Crystal, Symmetry, Case, Functional, Remark, Result
bare TiSi2 (001) substrate (C54 phase), -, "C atom (in C2H6Ga; bonded to 3 H and Ga, and to Ti of the surface; one of 2 alike) of reacted GaMe3 (split into C2H6Ga (on Si and Ti) and CH3 (on Si and Ti)), coverage 0.64 per nm²", PBEsol ΔSCF on r2SCAN+rVV10 geometries, "not checked against measurements; the thin slab distorts; the surface is metastable, as it has a lower form; other products may be lower", C 1s binding energy shift with respect to C bound to 3 H and one Ga in gaseous trimethylgallium after addition of the adsorbate-free substrate's work function -1.33 eV
pre-reaction complex in the gas-phase reaction of WCl5 with SiF(OH)(OSiH3)2 to give W(OSiF(OSiH3)2)Cl4 and HCl, -, doublet; second reactant: a molecular model of a silanol beside a fluoride; surface modeled: silica, PW6B95-D3(BJ)//ωB97X-D3(BJ), not checked against measurements; strong spin-orbit coupling is left out, H − H(separated reactants) at 298 K -84.2 kJ mol⁻¹
amorphous SiO2 with 4.1×10¹⁴ OH/cm², -, "reaction O-H* + SiH4 → O-SiH3* + H2, 1.45 nm² cell, gas at 10 Pa", transition-state theory on ωB97M-V//r2SCAN+rVV10, r2SCAN+rVV10 missed its lab check on sticking probabilities; one patch of a glass that a learned potential made; the slab has a lower form, "E_a(from adsorbed state, 250 °C) in the Arrhenius rate law 1.64 eV; log10 of the forward rate constant from the adsorbed state (s⁻¹) at 250 °C -5.1; log10 k_r (reverse reaction, k_r in s⁻¹) at 250 °C -13.7; decadic logarithm of the reaction probability per incident molecule at 250 °C -16.8"
IrCl5(H2O)²⁻ ion in water solution, -, "octahedral, singlet", ωB97M-V/SMD//B3LYP-D4 with 12 explicit outer waters, -, net IAO charge on the outer-sphere waters -0.30 e
gas-phase reaction CH2CHCHCCH2 → CH2CHCCCH2 + H, -, -, ωB97M-V//PBE0-D3(BJ), not checked against measurements, enthalpy of reaction at 298 K 362.6 kJ mol⁻¹
"the aqueous conversion of [Cd(C2H4NO2)(H2O)4]⁺ (octahedral, singlet, ligand bound by 1 amine N and 1 carboxyl O) to [Cd(C2H4NO2)(H2O)3]⁺ (trigonal bipyramidal, singlet, ligand bound by 1 amine N and 1 carboxyl O)", -, "balanced by liquid water; ligand, in any protonation state: glycinate", LC-ωPBE-D3(BJ)/SMD//B3LYP-D4 with no outer waters, not checked against measurements, ΔG° at 25 °C 2.8 kJ mol⁻¹
amorphous Si3N4 with surface densities of 4.3 NH2 and 4.3 NH per nm², -, "reaction N-H* + MoCl5 → N-MoCl4* + HCl at a full inhibitor layer of CF3C2H4SH (bound by CF3C2H4SH + NH2* → C3H4SF3* + NH3; 3.4 per nm²), 1.16 nm² cell, gas at 10 Pa", transition-state theory on r2SCAN+rVV10, "not checked against measurements; from a constrained structure, not a true saddle; its edge-sharing tetrahedra may be unusually reactive; one patch of a glass that a learned potential made; the slab has a lower form; with estimated vibrations", log10 of the pre-exponential factor for the reaction from the adsorbed state in s⁻¹ at 400 °C 10.7; log10 of the forward rate constant from the adsorbed state (s⁻¹) at 400 °C 0.9
"tetragonal (P42/nmc) Hf0.5Zr0.5O2 co-doped with La on 6.25% and Si on 3.12% of the cation sites, with compensating vacancies on 1.56% of the O sites", -, "stress-free, one quasi-random Zr15Hf14La2SiO63 cell", r2SCAN+rVV10, "this method missed its lab check; the tetragonal cell is distorted, and is tetragonal only on average", "orientationally averaged static dielectric constant, clamped cell 40.1; lowest principal static κ at fixed strain 23.0; middle principal static relative permittivity at fixed strain 41.1; largest eigenvalue of the static dielectric tensor at fixed strain 56.2"
Ir(C2H4)2(acac) surface species on the (111) facet of Ir, -, acac: acetylacetonate, rev-vdW-DF2, -, "shortest bond between an Ir atom of the adsorbate and an Ir atom of the surface 2.76 Å; d_min(C–Ir), adsorbate C to surface Ir 2.17 Å; d_min(O–Ir), adsorbate O to surface Ir 2.04 Å; length of the longest Ir-C bond within the adsorbed species 2.18 Å; length of the longest C-C bond within the adsorbed species 1.52 Å; length of the longest Ir-O bond within the adsorbed species 2.20 Å"
Os2Al3, I4/mmm, "randomly placed Al atoms on Os sites, 6.0 per 100 lattice sites, or 15% of the Os sites", r2SCAN on PBEsol geometries, -, approximate Al share of the projected DOS at the Fermi level 17 %; approximate Os share of the projected DOS at the Fermi level 83 %
one extra La atom in 7% F fluorosilicate glass (SiOF), -, mean over cells' lowest sites, HSE06 on r2SCAN geometries, not checked against measurements; the glass is a bond-switching model, ε(3+/1+) − E_v 3.22 eV; ε(1+/0) − E_v 6.07 eV
c-elemental silicon, -, "nearest-neighbor Zn_Si–Zn_Si pair, charge +1, spin 1/2, about C2h symmetry, nucleus: Si with 4 Si at 2.34 to 2.36 Å, 2.34 Å from the atom with the most spin, mean of 4 alike", HSE06, probably depends on the cell's size; sensitive to the k-mesh; the isotropic part lacks core polarization, ²⁹Si Fermi contact term 3.47 MHz; anisotropic HF interaction constant b for ²⁹Si (defined by A∥ = a + 2b) -1.94 MHz
wurtzite GaN with Sc on 33.3% of the cation sites, -, "(0001) film at +3% biaxial strain, one quasi-random Ga32Sc16N48 cell, single domain", r2SCAN+rVV10, -, electronic (clamped-ion) part of the piezoelectric coefficient e33 -0.68 C/m2; internal-strain contribution to the piezoelectric constant e33 3.50 C/m2; clamped-ion elastic stiffness constant c33 328 GPa
ZnTe, F-43m, Ni on Zn's site, HSE06, -, Ni–Te nearest-neighbour bond length for charge 0 2.58 Å; off-centre displacement of the Ni atom at charge 0 0.11 Å; Ni–Te nearest-neighbour bond length for charge -1 2.55 Å; off-centre displacement of the Ni atom at charge -1 0.05 Å
gaseous Co(C2H4)2, -, name: bis(ethylene)cobalt, ωB97M-V//ωB97X-D3(BJ), -, contribution of carbon 2p atomic orbitals to the molecular orbital holding the excess electron in the relaxed anion 74 %; contribution of cobalt 4s atomic orbitals to the molecular orbital holding the excess electron in the relaxed anion 7 %; contribution of cobalt 3d atomic orbitals to the molecular orbital holding the excess electron in the relaxed anion 4 %; contribution from outside the free atoms' occupied shells to the extra electron's orbital in the optimised anion 9 %; RMS radius of the excess-electron orbital in the relaxed anion 2.2 Å
gaseous PCl2(OEt), -, -, PBE0-D3(BJ), -, r(P-Cl) between the central atom and the ligand 2.080 Å; r(P-O) between the central atom and the ligand 1.588 Å; intrinsic atomic orbital partial charge on the central phosphorus 0.93 e; net Bader charge on the P center 1.88 e
CH3OH(ads) → CH3(ads) + OH(ads) on Al3Ta(110) with Al termination, -, -, harmonic transition-state theory on optB88-vdW//rev-vdW-DF2, the same calculation in rev-vdW-DF2 missed its lab check on barriers; a structure isn't fully relaxed; the program warned about an electronic state, "log10 k_f(200 °C) in s⁻¹ 6.3; log10 k_f(300 °C) in s⁻¹ 7.6; log10 k_f(400 °C) in s⁻¹ 8.6; log10 of the site-normalized backward rate constant in s⁻¹ at unit coverages, 300 °C -8.2; base-10 logarithm of the reactive sticking coefficient at 300 °C -2.3"
baddeleyite-type hafnium(IV) oxide, -, "nearest-neighbor Sn_Hf–N_i pair, charge +3, C1 symmetry, atom: the defect's N, with 3 O, 1 Sn and 2 Hf as neighbours", r²SCAN, the structure may be metastable in r2SCAN, Einstein wavenumber ν̃_E in the stiffest direction with the remaining atoms held fixed 921 cm^-1; single-atom vibrational frequency along the axis of intermediate stiffness with all other atoms frozen 732 cm^-1; single-atom vibrational frequency in the softest direction with all other atoms frozen 671 cm^-1
bare Ru(0001) slab, -, "RuO4 adsorbed on a full inhibitor layer of CF3COOH (bound by CF3COOH → C2O2F3* + ½ H2; 6.3 per nm²), less one molecule per cell,, 1.57 nm² cell, gas at 10 Pa", transition-state theory on r2SCAN+rVV10, not checked against measurements; it binds more strongly between the inhibitors; with estimated vibrations, "log10 θ_mol,eq (fractional, non-reactive) at 250 °C -9.2"
the reaction Mo(NH3)F4* → MoF4* + NH3* on Mo/N-terminated β-Mo2N(001), -, -, harmonic transition-state theory on rev-vdW-DF2, "this method missed its lab check on barriers; the barrier may be too low, as DFT didn't follow the whole path", log10 k_f(200 °C) in s⁻¹ 2.2; log10 k_f(300 °C) in s⁻¹ 4.0; log10 k_f(400 °C) in s⁻¹ 5.2
splitting of CHCN* into CH* + CN* on the mixed nitrogen/titanium-terminated TiN(100) surface, -, -, r2SCAN+rVV10//rev-vdW-DF2, the same calculation in rev-vdW-DF2 missed its lab check, reaction barrier measured from the adsorbed reactant 2.39 eV
low-density amorphous InGaZnO4 (5.53 g/cm³), -, "O atom (neighbours Ga at 1.86 Å (which has 3 O), Zn at 2.04 Å (5 O), Zn at 2.05 Å (4 O), Zn at 2.06 Å (5 O); 2.8 Å from the defect) at an O vacancy (charge +1; the missing O was bonded to 2 In and 1 Ga; nearest metals Ga at 1.8 Å, In at 2.4 Å, In at 3.0 Å, Zn at 3.1 Å and In at 3.4 Å)", HSE06 on r2SCAN geometries, not checked against measurements; a learned potential made the glass; it may ionize in a larger cell; this form is never the stable one in HSE06, Fermi contact coupling A_iso of ¹⁷O -87.0 MHz; principal value of A(¹⁷O) with the smallest magnitude -74.0 MHz; intermediate-magnitude principal value of the ¹⁷O hyperfine tensor -74.0 MHz; largest-magnitude principal component of the oxygen-17 hyperfine interaction -115 MHz
"(Al, P) co-doped anatase TiO2 (1 Al_Ti + 1 P_Ti in 8 f.u.)", -, "lowest arrangement found, stress-free, space group P1, the ideal anatase cell's axes a ≤ b", r2SCAN+rVV10, not checked against measurements, a-axis lattice constant 3.644 Å; lattice constant b 3.852 Å; cell parameter along the c axis 9.594 Å; formula unit volume V_fu 33.66 Å3; greatest deviation of any interaxial angle from 90° 1.2 °
a-InGaZnO (In:Ga:Zn = 1:3:2), -, "Ga atom (bonded to 4 O; 3.04 Å from the defect) at an O vacancy holding one H (charge +1; as H on metal; the missing O was bonded to 1 Ga and 3 Zn; nearest metals Ga at 1.7 Å, Zn at 2.1 Å, Zn at 2.1 Å, Zn at 2.3 Å and Ga at 3.0 Å)", r²SCAN, "not checked against measurements; a learned potential made the glass; without the cell's charged background, about 0.2 eV higher per unit of positive charge; with the core hole its sign may differ", initial-state Ga 1s binding energy relative to the average for gallium in the defect-free film 0.11 eV; initial-state Ga 1s core-level shift (CLS) from the same atom's binding energy in the pristine structure 0.24 eV